Relaxed structures from a DFT study of interstitial H near the interface of pseudomorphic In0.5Ga0.5As on InP(001)

They can include metastable forms and reference structures, such as a clean host or a free molecule. Learned potentials proposed many of the starting structures, and made any amorphous part.

A periodic cell (As112Ga48HIn144P80, charge +1), relaxed in HSE06:
385
Lattice="11.8138 11.8138 0 -11.8138 11.8138 0 0 0 35.5036" pbc="T T T"
As -1.533 1.564 0.74
As 1.536 4.335 0.74
As -7.436 7.467 0.737
As -1.533 7.472 0.739
As 4.372 7.47 0.738
As -4.365 10.238 0.735
As 1.537 10.239 0.739
As 7.445 10.239 0.74
As -7.441 13.379 0.74
As -1.53 13.367 0.732
As 4.376 13.377 0.74
As -4.371 16.144 0.738
As 1.542 16.142 0.738
As 7.445 16.146 0.741
As -1.532 19.283 0.74
As 1.539 22.053 0.74
Ga -2.949 2.949 2.22
In -5.902 5.902 2.171
In 0.003 5.905 2.168
Ga -8.852 8.853 2.214
Ga -2.949 8.856 2.221
Ga 2.953 8.854 2.219
In -11.809 11.81 2.167
In -5.897 11.81 2.16
In 0.004 11.807 2.171
In 5.909 11.807 2.169
Ga -2.953 14.745 2.206
Ga -8.86 14.764 2.22
Ga 2.959 14.76 2.223
In -5.909 17.713 2.165
In 0.005 17.71 2.162
Ga -2.954 20.664 2.218
As -1.588 16.235 3.64
As 4.31 4.449 3.667
As -1.596 4.453 3.665
As -4.305 7.355 3.667
As 1.597 7.357 3.668
As -7.489 10.353 3.652
As -1.596 10.359 3.666
As 4.311 10.355 3.663
As 10.22 10.354 3.662
As -10.216 13.263 3.667
As -4.31 13.26 3.665
As 1.605 13.257 3.667
As 7.508 13.26 3.666
As 4.318 16.26 3.668
As -4.31 19.162 3.662
As 1.609 19.159 3.656
In 0.003 2.958 5.104
Ga 2.954 5.903 5.15
In 5.901 8.848 5.101
In -5.899 8.859 5.108
In 0 8.86 5.108
Ga -8.837 11.809 5.13
Ga 8.863 11.803 5.144
In -5.909 14.759 5.108
In 0.004 14.753 5.107
In 5.914 14.76 5.111
Ga -2.957 17.669 5.109
In 0.01 20.662 5.086
Ga -2.948 5.907 5.154
Ga -2.953 11.81 5.153
Ga 2.96 11.805 5.155
Ga 2.961 17.711 5.152
As -1.559 19.128 6.534
As -4.32 4.42 6.606
As 1.583 4.421 6.606
As -1.585 7.396 6.605
As 4.321 7.387 6.605
As -10.196 10.309 6.569
As -4.322 10.328 6.606
As 1.583 10.328 6.605
As 7.494 10.315 6.598
As -7.493 13.293 6.605
As -1.583 13.294 6.605
As 4.338 13.287 6.608
As 10.218 13.306 6.602
As -4.324 16.226 6.601
As 1.596 16.217 6.598
As 4.331 19.2 6.599
Ga -2.981 20.541 7.949
In -11.733 11.867 7.985
Ga -2.928 2.988 8.08
Ga 2.957 2.958 8.07
In -5.898 5.912 8.074
In 0.007 5.92 8.066
Ga -8.842 8.855 8.071
Ga -2.952 8.864 8.076
Ga 2.944 8.853 8.067
In -5.904 11.814 8.072
In -0.001 11.811 8.074
In 5.896 11.777 8.078
Ga -2.956 14.76 8.071
Ga 2.958 14.751 8.073
In -5.914 17.708 8.066
In 0.01 17.689 8.069
As -1.353 21.875 9.271
As 4.314 4.428 9.548
As -4.318 7.391 9.548
As -7.497 10.338 9.545
As -1.593 10.34 9.547
As 4.292 10.339 9.549
As -4.316 13.289 9.546
As 1.589 13.291 9.546
As 7.461 13.331 9.534
As -1.592 16.237 9.545
As 4.312 16.249 9.534
As -4.316 19.187 9.539
As 1.621 19.163 9.528
As -1.593 4.46 9.553
As 1.591 7.388 9.55
As -10.219 13.298 9.555
H 9.491 10.893 10.12
In 0.008 2.992 10.997
Ga -2.962 5.929 11.029
Ga 2.958 5.914 11.014
In -5.908 8.865 11.022
In -0.002 8.867 11.017
In 5.893 8.864 10.986
Ga -8.852 11.814 11.015
Ga -2.955 11.815 11.017
Ga 2.94 11.822 11.025
In -5.906 14.765 11.014
In -0.001 14.765 11.02
In 5.872 14.808 11.041
Ga -2.955 17.708 11.011
Ga 2.965 17.708 11.022
In 0.076 20.585 11.072
Ga 8.56 12.163 11.364
As 1.588 4.45 12.492
As -4.331 4.459 12.5
As -1.586 7.388 12.493
As 4.332 7.384 12.485
As -4.325 10.35 12.488
As 1.579 10.35 12.491
As 7.447 10.337 12.533
As -10.23 10.357 12.493
As -7.493 13.284 12.487
As -1.586 13.283 12.487
As 4.31 13.292 12.496
As -4.325 16.251 12.486
As 1.578 16.256 12.489
As -1.601 19.187 12.496
As 4.316 19.197 12.488
As -1.547 1.563 12.576
Ga 2.956 2.958 13.936
Ga -8.861 8.865 13.948
Ga -2.958 8.87 13.944
Ga 2.951 8.866 13.934
Ga -2.955 14.767 13.938
Ga 2.94 14.778 13.95
Ga -2.973 3.027 14.006
In -5.919 5.926 13.995
In 0 5.922 13.981
In 5.908 5.907 13.978
In -5.907 11.817 13.982
In -0.005 11.819 13.985
In 5.861 11.838 14.032
In -0.005 17.719 13.992
Ga -2.934 20.681 13.973
In 0.006 23.612 14.017
As 4.309 4.412 15.424
As -4.315 7.421 15.433
As 1.599 7.416 15.427
As -7.507 10.322 15.429
As -1.601 10.32 15.43
As 4.29 10.309 15.449
As -10.216 13.326 15.43
As -4.313 13.319 15.425
As 1.589 13.319 15.431
As 7.494 13.332 15.443
As -1.603 16.221 15.429
As 4.302 16.229 15.431
As -4.315 19.226 15.427
As 1.591 19.227 15.428
As -1.589 4.448 15.463
As 10.213 10.323 15.454
In 0.001 2.961 16.934
Ga -2.962 5.937 16.895
Ga 2.953 5.913 16.871
In -5.913 8.87 16.929
In -0.001 8.869 16.923
In 5.906 8.863 16.932
Ga -8.86 11.821 16.877
Ga -2.958 11.82 16.874
Ga 2.939 11.824 16.886
Ga 8.85 11.831 16.891
In -5.908 14.772 16.922
In -0.006 14.772 16.929
In 5.893 14.784 16.94
Ga -2.955 17.724 16.874
Ga 2.947 17.727 16.878
In 0.005 20.672 16.939
As -4.376 4.535 18.362
As 1.537 4.531 18.357
As -1.534 7.31 18.366
As 4.369 7.295 18.356
As -10.279 10.438 18.358
As -4.376 10.437 18.357
As 1.528 10.434 18.361
As 7.437 10.436 18.361
As -7.444 13.206 18.355
As -1.541 13.203 18.357
As 4.364 13.205 18.362
As 10.277 13.209 18.362
As -4.375 16.341 18.353
As 1.53 16.342 18.357
As -1.541 19.108 18.358
As 4.366 19.113 18.357
In -2.958 2.964 19.92
In 2.952 2.96 19.916
In -8.863 8.866 19.919
In -2.958 8.874 19.922
In 2.951 8.865 19.916
In 8.858 8.865 19.918
In -2.958 14.773 19.915
In 2.946 14.775 19.92
In -0.002 0.005 19.965
In -5.914 5.916 19.967
In -0.002 5.914 19.964
In 5.904 5.91 19.962
In -5.91 11.821 19.963
In -0.007 11.82 19.966
In 5.901 11.821 19.966
In -0.004 17.724 19.965
P 1.469 1.504 21.41
P -1.472 4.415 21.412
P -4.439 7.412 21.412
P 1.47 7.41 21.411
P 7.375 7.409 21.41
P -7.38 10.321 21.411
P -1.474 10.323 21.416
P 4.433 10.319 21.411
P -4.439 13.317 21.41
P 1.467 13.316 21.412
P 7.375 13.317 21.411
P -7.379 16.227 21.411
P -1.475 16.226 21.411
P 4.432 16.228 21.412
P 1.467 19.223 21.41
P -1.473 22.134 21.411
In -0.002 2.958 22.906
In -2.956 5.913 22.869
In 2.952 5.911 22.869
In -5.91 8.866 22.907
In -0.002 8.864 22.906
In 5.905 8.863 22.906
In -8.863 11.818 22.869
In -2.958 11.821 22.871
In 2.95 11.818 22.869
In 8.858 11.818 22.869
In -5.909 14.771 22.907
In -0.004 14.771 22.907
In 5.903 14.772 22.906
In -2.956 17.724 22.869
In 2.949 17.725 22.87
In -0.003 20.677 22.906
P -4.426 4.441 24.356
P 1.481 4.44 24.356
P -1.483 7.38 24.357
P 4.424 7.379 24.357
P -10.334 10.347 24.356
P -4.427 10.348 24.358
P 1.481 10.347 24.357
P 7.388 10.346 24.356
P -7.391 13.286 24.357
P -1.484 13.287 24.359
P 4.423 13.286 24.356
P 10.331 13.286 24.356
P -4.427 16.254 24.357
P 1.479 16.254 24.357
P -1.484 19.193 24.357
P 4.423 19.194 24.357
In -0.002 0.002 25.83
In -2.955 2.955 25.828
In 2.952 2.955 25.83
In -5.909 5.909 25.829
In -0.001 5.909 25.829
In 5.905 5.909 25.831
In -8.863 8.863 25.83
In -2.955 8.863 25.829
In 2.952 8.862 25.829
In 8.859 8.862 25.829
In -5.909 11.816 25.831
In -0.002 11.816 25.83
In 5.906 11.816 25.829
In -2.956 14.77 25.831
In 2.952 14.769 25.829
In -0.002 17.723 25.831
P 1.475 1.477 27.3
P -1.476 4.43 27.299
P 4.431 4.431 27.301
P -4.432 7.384 27.3
P 1.476 7.384 27.3
P 7.382 7.384 27.301
P -7.384 10.338 27.301
P -1.476 10.338 27.301
P 4.432 10.337 27.3
P 10.338 10.338 27.3
P -4.432 13.291 27.301
P 1.475 13.291 27.3
P 7.382 13.291 27.299
P -1.476 16.245 27.302
P 4.431 16.245 27.3
P 1.475 19.198 27.301
In -0.001 2.953 28.771
In -2.954 5.906 28.77
In 2.953 5.907 28.773
In -5.908 8.86 28.771
In 0 8.86 28.771
In 5.907 8.86 28.772
In -8.862 11.814 28.773
In -2.954 11.814 28.773
In 2.954 11.813 28.771
In 8.86 11.814 28.772
In -5.908 14.767 28.773
In 0 14.767 28.772
In 5.907 14.767 28.771
In -2.954 17.721 28.773
In 2.953 17.72 28.772
In -0.001 20.674 28.772
P -1.482 1.482 30.244
P 1.482 4.421 30.244
P -7.388 7.389 30.244
P -1.481 7.388 30.241
P 4.426 7.389 30.244
P -4.425 10.328 30.244
P 1.484 10.328 30.242
P 7.39 10.328 30.244
P -7.389 13.296 30.244
P -1.481 13.296 30.244
P 4.427 13.296 30.243
P -4.424 16.235 30.245
P 1.483 16.235 30.244
P 7.39 16.235 30.243
P -1.481 19.203 30.245
P 1.482 22.142 30.245
In 0 -0.002 31.696
In -2.953 2.951 31.733
In 2.953 2.951 31.732
In -5.906 5.904 31.695
In 0 5.905 31.695
In 5.907 5.905 31.696
In -8.86 8.858 31.733
In -2.953 8.856 31.73
In 2.954 8.858 31.733
In -5.907 11.811 31.695
In 0.002 11.811 31.694
In 5.908 11.812 31.696
In -2.953 14.764 31.733
In 2.955 14.764 31.732
In 0.001 17.718 31.696
In -2.953 20.672 31.734
P -1.47 4.449 33.19
P 4.436 4.448 33.188
P -4.434 7.358 33.188
P 1.472 7.359 33.188
P -7.376 10.355 33.19
P -1.467 10.352 33.184
P 4.438 10.355 33.19
P 10.345 10.355 33.191
P -10.342 13.266 33.191
P -4.435 13.265 33.189
P 1.474 13.264 33.189
P 7.38 13.266 33.19
P -1.469 16.261 33.19
P 4.439 16.261 33.189
P -4.435 19.172 33.191
P 1.473 19.172 33.191
In 0.001 2.951 34.638
In -5.904 8.856 34.636
In 0.001 8.856 34.636
In 5.908 8.856 34.638
In -5.908 14.763 34.636
In 0.003 14.761 34.636
In 5.909 14.763 34.638
In 0.002 20.67 34.638
In -2.952 5.903 34.685
In 2.953 5.903 34.683
In -8.859 11.81 34.685
In -2.95 11.804 34.677
In 2.955 11.809 34.685
In 8.862 11.81 34.685
In -2.953 17.715 34.685
In 2.957 17.714 34.683

A periodic cell (As112Ga48HIn144P80, net moment 1 μB), relaxed in HSE06:
385
Lattice="11.8138 11.8138 0 -11.8138 11.8138 0 0 0 35.5036" pbc="T T T"
As -1.53 1.56 0.743
As 1.539 4.334 0.738
As -7.432 7.462 0.734
As -1.528 7.468 0.739
As 4.371 7.467 0.737
As -4.355 10.234 0.726
As 1.54 10.236 0.739
As 7.447 10.237 0.743
As -7.438 13.378 0.738
As -1.528 13.357 0.723
As 4.379 13.373 0.741
As -4.371 16.141 0.736
As 1.545 16.139 0.735
As 7.449 16.144 0.741
As -1.531 19.28 0.741
As 1.541 22.051 0.741
In -5.885 11.808 2.15
In -5.899 5.898 2.175
In 0.006 5.9 2.174
Ga -8.849 8.847 2.214
Ga -2.944 8.853 2.221
Ga 2.956 8.851 2.223
In -11.807 11.806 2.176
In 0.006 11.803 2.173
In 5.913 11.805 2.176
Ga -2.951 14.734 2.198
Ga -8.859 14.763 2.222
Ga 2.961 14.757 2.224
Ga 8.866 14.758 2.226
In -5.909 17.711 2.168
In 0.009 17.707 2.165
Ga -2.951 20.661 2.225
As -7.47 10.347 3.633
As -1.585 16.218 3.625
As -1.591 4.446 3.667
As 4.311 4.447 3.668
As -4.299 7.352 3.664
As 1.599 7.354 3.67
As 4.314 10.349 3.665
As 10.223 10.349 3.668
As -1.593 10.355 3.668
As -10.21 13.262 3.667
As -4.309 13.258 3.664
As 1.608 13.253 3.666
As 7.511 13.257 3.671
As 4.32 16.255 3.667
As -4.31 19.157 3.661
As 1.61 19.158 3.656
In 0 2.945 5.118
In 5.91 8.849 5.112
In -5.895 8.854 5.108
In 0.004 8.857 5.117
Ga -8.815 11.802 5.112
In -5.909 14.756 5.115
In 0.008 14.75 5.109
In 5.915 14.757 5.118
Ga -2.951 17.65 5.094
In 0.012 20.657 5.101
Ga -2.945 5.902 5.156
Ga 2.955 5.9 5.158
Ga -2.951 11.809 5.155
Ga 2.964 11.803 5.158
Ga 8.867 11.8 5.157
Ga 2.963 17.708 5.152
As -10.163 10.309 6.539
As -1.568 19.105 6.513
As -4.313 4.417 6.605
As 1.582 4.418 6.609
As -1.583 7.39 6.608
As 4.324 7.386 6.607
As -4.321 10.326 6.606
As 1.588 10.326 6.608
As 7.497 10.314 6.606
As -7.494 13.291 6.604
As -1.582 13.293 6.605
As 4.34 13.28 6.61
As 10.222 13.296 6.615
As -4.324 16.225 6.599
As 1.596 16.217 6.598
As 4.339 19.193 6.596
Ga -2.956 20.538 7.946
In -11.719 11.826 7.969
Ga 2.948 2.949 8.08
Ga -2.954 2.964 8.097
In -5.897 5.899 8.076
In 0.003 5.91 8.078
Ga -8.841 8.85 8.066
Ga -2.953 8.86 8.079
Ga 2.956 8.858 8.077
In -5.906 11.813 8.074
In 0.002 11.811 8.078
In 5.923 11.803 8.097
Ga -2.953 14.763 8.072
Ga 2.964 14.752 8.072
In -5.907 17.712 8.075
In 0.011 17.702 8.067
As -1.265 21.786 9.178
As 4.312 4.427 9.546
As -4.319 7.387 9.549
As 1.593 7.387 9.55
As -7.5 10.337 9.545
As -1.592 10.338 9.548
As -4.316 13.29 9.545
As 1.593 13.29 9.547
As -1.59 16.242 9.543
As 4.32 16.236 9.539
As 1.647 19.143 9.528
As -4.314 19.197 9.539
As -1.596 4.446 9.555
As 4.311 10.34 9.552
As -10.238 13.29 9.554
As 7.463 13.339 9.564
H 9.668 11.006 10.234
In -0.014 2.97 11.026
Ga -2.962 5.919 11.03
Ga 2.958 5.914 11.019
In -5.912 8.862 11.02
In 0 8.864 11.019
In 5.918 8.882 11.015
Ga -8.866 11.813 11.012
Ga -2.955 11.816 11.016
Ga 2.952 11.821 11.024
In -5.908 14.766 11.015
In 0.002 14.77 11.017
In 5.887 14.795 11.038
Ga -2.953 17.72 11.009
Ga 2.979 17.696 11.014
In 0.085 20.575 11.032
Ga 8.728 12.022 11.235
As 1.584 4.448 12.488
As -4.336 4.463 12.507
As -1.587 7.386 12.493
As 4.331 7.388 12.482
As -4.327 10.349 12.487
As -10.251 10.36 12.485
As 1.582 10.351 12.49
As -7.499 13.285 12.484
As -1.586 13.286 12.485
As 4.311 13.295 12.501
As -4.325 16.256 12.483
As 1.578 16.26 12.49
As -1.603 19.205 12.489
As 4.311 19.2 12.49
As 7.435 10.369 12.553
As 10.224 13.4 12.599
Ga 2.95 2.96 13.936
Ga -8.875 8.875 13.936
Ga -2.958 8.87 13.942
Ga 2.953 8.867 13.938
Ga -2.957 14.771 13.934
Ga 2.939 14.778 13.946
In -0.018 0.016 13.994
Ga -2.968 3.041 14.017
In -5.92 5.932 13.992
In -0.002 5.918 13.983
In 5.905 5.913 13.975
Ga 8.847 8.885 13.952
In -5.912 11.819 13.976
In -0.003 11.821 13.981
In 5.86 11.834 14.033
In -0.013 17.731 13.977
As 4.307 4.415 15.424
As -4.316 7.426 15.438
As 1.596 7.417 15.427
As -7.514 10.325 15.425
As -1.601 10.323 15.428
As 10.206 10.328 15.44
As -10.22 13.325 15.429
As -4.315 13.32 15.423
As 1.587 13.321 15.434
As 7.488 13.34 15.445
As -1.605 16.227 15.425
As 4.3 16.233 15.431
As -4.315 19.227 15.428
As 1.586 19.231 15.424
As -1.596 4.468 15.481
As 4.277 10.318 15.458
In -0.002 2.966 16.927
Ga 2.951 5.915 16.87
Ga -2.961 5.952 16.907
In -5.919 8.877 16.924
In -0.003 8.871 16.921
In 5.902 8.867 16.923
Ga -8.865 11.826 16.872
Ga -2.959 11.822 16.871
Ga 2.93 11.824 16.892
Ga 8.847 11.834 16.878
In -5.91 14.774 16.918
In -0.009 14.777 16.923
In 5.892 14.787 16.938
Ga -2.96 17.727 16.87
Ga 2.943 17.732 16.871
In -0.006 20.683 16.923
As -4.38 4.541 18.365
As 1.535 4.533 18.358
As -1.536 7.324 18.379
As 4.368 7.298 18.357
As -10.284 10.439 18.354
As -4.379 10.441 18.357
As 1.519 10.436 18.37
As 7.434 10.438 18.356
As -7.446 13.209 18.355
As -1.543 13.207 18.356
As 4.359 13.21 18.363
As 10.274 13.212 18.358
As -4.377 16.341 18.354
As 1.527 16.345 18.355
As -1.542 19.113 18.354
As 4.363 19.116 18.355
In -2.96 2.967 19.914
In 2.951 2.962 19.913
In -8.867 8.87 19.912
In -2.962 8.884 19.927
In 2.949 8.866 19.914
In 8.854 8.868 19.91
In -2.96 14.774 19.913
In 2.943 14.779 19.917
In -0.005 0.009 19.958
In -5.918 5.921 19.965
In -0.002 5.917 19.963
In 5.902 5.912 19.959
In -5.913 11.825 19.961
In -0.014 11.824 19.968
In 5.899 11.822 19.96
In -0.007 17.729 19.959
P 1.468 1.505 21.409
P -1.474 4.417 21.411
P -4.443 7.416 21.414
P 1.469 7.412 21.415
P 7.374 7.41 21.408
P -7.382 10.323 21.41
P -1.478 10.33 21.424
P 4.432 10.322 21.411
P -4.441 13.319 21.413
P 1.463 13.32 21.414
P 7.373 13.319 21.408
P -7.38 16.229 21.412
P -1.476 16.229 21.41
P 4.428 16.232 21.413
P 1.465 19.226 21.409
P -1.475 22.136 21.407
In -0.003 2.959 22.902
In -2.958 5.915 22.866
In 2.951 5.912 22.868
In -5.914 8.869 22.907
In -0.004 8.867 22.906
In 5.904 8.865 22.902
In -8.865 11.82 22.866
In -2.962 11.825 22.876
In 2.949 11.82 22.866
In 8.856 11.82 22.863
In -5.911 14.773 22.906
In -0.006 14.775 22.906
In 5.902 14.774 22.901
In -2.958 17.726 22.866
In 2.946 17.728 22.868
In -0.005 20.68 22.902
P -4.428 4.442 24.355
P 1.48 4.44 24.356
P -1.485 7.381 24.357
P 4.424 7.38 24.357
P -10.335 10.348 24.355
P -4.43 10.349 24.361
P 1.48 10.349 24.358
P 7.388 10.348 24.354
P -7.392 13.287 24.357
P -1.485 13.291 24.362
P 4.423 13.288 24.355
P 10.33 13.286 24.354
P -4.427 16.256 24.358
P 1.478 16.256 24.358
P -1.484 19.194 24.356
P 4.42 19.195 24.358
In -0.003 0.003 25.828
In -2.956 2.955 25.825
In 2.951 2.956 25.829
In -5.91 5.91 25.827
In -0.002 5.909 25.828
In 5.905 5.91 25.83
In -8.865 8.864 25.829
In -2.957 8.864 25.829
In 2.952 8.863 25.827
In 8.858 8.864 25.827
In -5.912 11.818 25.832
In -0.002 11.817 25.83
In 5.905 11.817 25.826
In -2.957 14.773 25.832
In 2.951 14.771 25.827
In -0.003 17.725 25.83
P 1.474 1.477 27.3
P -1.476 4.429 27.297
P 4.431 4.431 27.3
P -4.433 7.384 27.299
P 1.476 7.384 27.298
P 7.383 7.385 27.3
P -7.385 10.338 27.302
P -1.476 10.338 27.3
P 4.433 10.338 27.298
P 10.338 10.338 27.3
P -4.433 13.292 27.302
P 1.476 13.292 27.3
P 7.383 13.291 27.298
P -1.476 16.247 27.303
P 4.431 16.245 27.3
P 1.474 19.199 27.301
In -0.002 2.953 28.77
In -2.954 5.904 28.768
In 2.953 5.907 28.772
In -5.909 8.859 28.771
In 0 8.859 28.769
In 5.907 8.861 28.771
In -8.863 11.813 28.773
In -2.954 11.814 28.772
In 2.955 11.814 28.769
In 8.86 11.814 28.772
In -5.908 14.768 28.773
In 0 14.768 28.772
In 5.907 14.766 28.77
In -2.954 17.722 28.774
In 2.953 17.72 28.772
In -0.002 20.674 28.773
P -1.481 1.481 30.244
P 1.482 4.42 30.242
P -7.388 7.388 30.244
P -1.48 7.385 30.238
P 4.427 7.389 30.242
P -4.424 10.326 30.242
P 1.486 10.327 30.239
P 7.391 10.328 30.244
P -7.389 13.295 30.244
P -1.48 13.296 30.243
P 4.428 13.294 30.242
P -4.424 16.236 30.244
P 1.484 16.235 30.245
P 7.391 16.233 30.242
P -1.481 19.203 30.246
P 1.482 22.141 30.246
In -2.952 2.95 31.734
In 0 5.903 31.695
In -2.952 8.852 31.727
In 2.956 8.858 31.733
In -5.907 11.81 31.695
In 0.006 11.81 31.691
In 5.909 11.811 31.698
In -8.861 14.764 31.733
In -2.952 14.764 31.733
In 2.957 14.763 31.732
In -5.906 17.719 31.697
In 0.001 17.718 31.698
In 5.909 17.716 31.695
In -2.953 20.671 31.736
In 2.954 20.671 31.735
In 0 23.625 31.699
P -1.468 4.446 33.19
P 4.437 4.447 33.186
P -4.431 7.355 33.186
P 1.473 7.357 33.185
P -1.462 10.345 33.177
P -7.375 10.353 33.19
P 4.44 10.353 33.19
P 10.345 10.353 33.192
P -10.341 13.264 33.191
P -4.434 13.263 33.186
P 1.476 13.262 33.187
P 7.382 13.264 33.191
P -1.468 16.26 33.19
P 4.442 16.257 33.187
P -4.434 19.171 33.191
P 1.474 19.17 33.191
In 0.002 2.948 34.642
In -5.902 8.852 34.636
In 0.004 8.853 34.638
In 5.909 8.855 34.642
In -5.907 14.762 34.635
In 0.005 14.759 34.636
In 5.911 14.761 34.642
In 0.003 20.668 34.642
In -2.95 5.901 34.688
In 2.954 5.902 34.683
In -8.857 11.808 34.688
In -2.944 11.799 34.667
In 2.957 11.807 34.688
In 8.863 11.808 34.69
In -2.952 17.713 34.688
In 2.959 17.711 34.683
